First-principles data

Q: What does SevenNet-l3i5 (machine-learned potential) give for orthorhombic CoBiS (Pmn2₁) (biaxially strained by +0.75% in the (010) plane)?
A: The volume is 18.7 Å3/atom.

Q: What does PBEsol+DMFT give for HfTiNS (P-3m1)?
A: The largest persistent d-electron local moment in the paramagnet is 0.105 μ_B, the largest instantaneous d-electron local moment is 1.533 μ_B and the m*/m_band is 1.122.